Computed values

crystal & space group & system & functional & remark & result \\
\hline
N$_{5}$Zr$_{4}$ (001) & C2/m & 13.6 Å slab & DFT-r2SCAN & - & mean nearest-neighbour (NN) spacing 2.121 Å; film thickness (nucleus to nucleus) 11.82 Å; shortest nearest-neighbor distance 2.050 Å \\
Cd$_{4}$S$_{3}$Se & Pmn2$_{1}$ & - & MACE-MPA-0 (machine-learned potential) & - & volume 27.2 Å3/atom \\
C15 NbCr2 & Fd-3m & - & HSE03 & - & density of states N(E) averaged over approximately E$_{F}$ ± 0.4 eV 0.763 states/eV per atom \\
CoHfRhSc (110) & F$\bar{4}$3m & 4.5 Å slab & DFT-HSE06 & doubtful: it includes the strain energy of another functional's geometry & surface formation energy 1.87 J m-2 \\
Cd$_{2}$S$_{2}$Te$_{3}$Zn$_{3}$ (11$\bar{2}$0) & R3m & 4.2 Å slab & DFT-r2SCAN & - & surface formation energy 0.22 J m-2 \\
Ga$_{2}$GeSn$_{3}$Y$_{4}$ & Cm & - & DFT-HSE06 & - & density of states N(E) averaged over approximately E$_{F}$ ± 0.4 eV 0.411 states/eV per atom; ΔH$_{mix}$ relative to Y$_{2}$GaGe$_{2}$ (Immm) and Y$_{2}$GaSn$_{2}$ (Immm) 17.92 meV atom⁻¹ \\
AsTe$_{2}$ (10$\bar{1}$0) & P$\bar{3}$m1 & 14.3 Å slab & DFT-PBEsol & - & mean nearest-neighbour (NN) spacing 2.802 Å; film thickness (nucleus to nucleus) 12.92 Å; shortest nearest-neighbor distance 2.704 Å \\
CaMgS2 & - & (001) film, about 8 Å thick (on the ordered crystal's own axes), with Cu for the outermost Mg & DFT-r2SCAN & - & work function Φ 4.85 eV \\
GePbSi$_{2}$Y$_{3}$ & P$\bar{1}$ & - & PET-OMAD-S (machine-learned potential) & - & elastic Debye temperature θ$_{D}$ 258.8 K \\
Ge$_{2}$O$_{3}$ & R$\bar{3}$ & - & DFT-r2SCAN & - & theoretical minimum direct band gap 3.870 eV \\
Ca$_{2}$Pt$_{3}$Rh & R$\bar{3}$m & C$_{i}^{×}$, 24 atoms per supercell & rev-vdW-DF2 & - & density of states N(E) averaged over approximately E$_{F}$ ± 0.4 eV 0.549 states/eV per atom \\
GeHfO$_{8}$Sn$_{2}$ & Cm & - & DFT-HSE06 & - & theoretical largest gap near E$_{F}$ 4.229 eV; theoretical HOMO-LUMO energy gap ΔE$_{HL}$ 4.229 eV \\